{"formula": "InB4Sb5", "sg": "Cm, monoclinic", "xc": "SevenNet-l3i5 (machine-learned potential)", "formation energy [eV atom⁻¹]": 0.40}
{"formula": "NiCoB", "sg": "Fmmm", "xc": "LDA", "remark": "doubtful: it includes the strain energy of another functional's geometry", "formation energy [eV atom⁻¹]": -0.36}
{"formula": "VHfO4", "sg": "Pmc2_1, orthorhombic", "xc": "PBEsol", "remark": "doubtful", "formation energy [eV atom⁻¹]": -2.83}
{"formula": "Al4C2Ge", "sg": "R3m", "xc": "PBE", "formation energy [eV atom⁻¹]": 0.12}
{"formula": "Al2Ga4N3As3", "sg": "P3m1, trigonal", "xc": "BLYP", "remark": "doubtful: it includes the strain energy of another functional's geometry", "formation energy [eV atom⁻¹]": -0.30}
{"formula": "Ni2Pd4Si3", "sg": "Amm2, orthorhombic", "xc": "PBE", "remark": "doubtful: it includes the strain energy of another functional's geometry", "formation energy [eV atom⁻¹]": -0.63}
{"formula": "HfSnZr2O8", "sg": "I-42m, tetragonal", "xc": "PBE", "formation energy [eV atom⁻¹]": -2.92}
{"formula": "B3Al3As3Bi2Sb", "sg": "Cm, monoclinic", "xc": "MACE-MPA-0 (machine-learned potential)", "formation energy [eV atom⁻¹]": 0.15}
{"formula": "Ge2Bi2STe4", "sg": "Cm, monoclinic", "xc": "PW91", "remark": "doubtful: it includes the strain energy of another functional's geometry", "formation energy [eV atom⁻¹]": -0.13}
{"formula": "Ba2TiSi2O8", "sg": "P4bm", "xc": "LDA", "formation energy [eV atom⁻¹]": -3.38}
{"formula": "AlSc3Ge", "sg": "Pm-3m, cubic", "xc": "PBE", "formation energy [eV atom⁻¹]": -0.14}
{"formula": "GaBNP", "sg": "P-6m2, hexagonal", "xc": "PBE+D3", "formation energy [eV atom⁻¹]": -0.10}
{"formula": "AlGaNSb", "sg": "P3m1, trigonal", "xc": "rVV10", "formation energy [eV atom⁻¹]": -0.09}
{"formula": "Ca4PBiO", "sg": "I4mm, tetragonal", "xc": "WC", "remark": "doubtful: it includes the strain energy of another functional's geometry", "formation energy [eV atom⁻¹]": -1.65}
{"formula": "TiLaSbO6", "sg": "P312, trigonal", "xc": "SevenNet-l3i5 (machine-learned potential)", "formation energy [eV atom⁻¹]": -2.62}
{"formula": "GaIn4PSb4", "sg": "Cm, monoclinic", "xc": "PBEsol", "formation energy [eV atom⁻¹]": -0.09}
{"formula": "zinc gallium sulfide", "sg": "R-3m, rhombohedral", "xc": "r2SCAN+D3(BJ)", "formation energy [eV atom⁻¹]": -0.86}
{"formula": "Nb2TaC3", "sg": "P-3m1, trigonal", "xc": "PBE", "formation energy [eV atom⁻¹]": -0.63}
{"formula": "SnAu6Sb", "sg": "Pmm2, orthorhombic", "xc": "PBE", "formation energy [eV atom⁻¹]": -0.02}
{"formula": "AlGaIn2O6", "sg": "R3, rhombohedral", "xc": "PBEsol", "formation energy [eV atom⁻¹]": -2.01}
{"formula": "SbP2", "sg": "P2_1/m, monoclinic", "xc": "PBE+D3(BJ)", "formation energy [eV atom⁻¹]": 0.14}
{"formula": "HgLiNa", "sg": "P-6m2, hexagonal", "xc": "SevenNet-0 (machine-learned potential)", "formation energy [eV atom⁻¹]": -0.19}
{"formula": "ScY2AlN4", "sg": "P-42m", "xc": "PBE", "formation energy [eV atom⁻¹]": -1.32}
{"formula": "Mo4Ta2NbHf", "sg": "P4/mmm, tetragonal", "xc": "PBEsol", "formation energy [eV atom⁻¹]": -0.12}